Computed values

| Crystal | Method | E_form [eV atom⁻¹] |
|---|---|---|
| brizziite (sodium antimonate) | r2SCAN+rVV10 | -1.84 |